DFT results

compound	system	functional	remark	distance between Ir and its 4 nearest Ge neighbours [Å]	k_stretch(Ir–Ge) for the 4 nearest Ge atoms [eV/Å²]
zinc-blende GeSi	iridium incorporated on the silicon sublattice (Ir(Si)), ordered model, q = +1	HSE	from a small supercell, whose images affect the defect strongly	2.40	9.4